{"formula": "H-terminated Si(100)-(2×1) (one H per dimer atom)", "case": "etch step (*O)(*Si)(*SiH)SiH + HCl(g) → (*O)(*SiH)SiHCl + *SiH (HCl breaking the Si-Si back bond; O inserted in one of its back bonds), 1.18 nm² supercell", "xc": "transition-state theory on r2SCAN+rVV10", "remark": "this method missed its lab check on barriers", "log base 10 of the number of barrier crossings per second per open site from the gas at 25 °C and 1 Torr": -19.5, "log base 10 of the number of barrier crossings per second per open site from the gas at 250 °C and 1 Torr": -9.9, "log base 10 of the number of barrier crossings per second per open site from the gas at 600 °C and 1 Torr": -4.7, "base-10 logarithm of the first-order rate constant in s⁻¹ for reaction of the adsorbed reactant at 25 °C": -12.8, "base-10 logarithm of the first-order rate constant in s⁻¹ for reaction of the adsorbed reactant at 250 °C": -2.3}
{"formula": "amorphous SiO2 with 4.1 OH per nm²", "case": "reaction O-H* + SiHCl3 → O-SiHCl2* + HCl (first ligand exchange), 1.45 nm² cell", "xc": "transition-state theory on ωB97M-V//r2SCAN+rVV10", "remark": "r2SCAN+rVV10 missed its lab check on barriers; one patch of a glass that a learned potential made", "decadic logarithm of the rate per available site in 1/s, from the gas phase over the barrier, at 1 Torr and 100 °C": -4.9, "decadic logarithm of the rate per available site in 1/s, from the gas phase over the barrier, at 1 Torr and 200 °C": -3.8, "decadic logarithm of the rate per available site in 1/s, from the gas phase over the barrier, at 1 Torr and 300 °C": -3.1, "decadic logarithm of the rate per available site in 1/s, from the gas phase over the barrier, at 1 Torr and 400 °C": -2.6, "log₁₀ of the first-order rate constant for reaction from the adsorbed state, in s⁻¹, at 100 °C": -2.0, "log₁₀ of the first-order rate constant for reaction from the adsorbed state, in s⁻¹, at 200 °C": 0.8}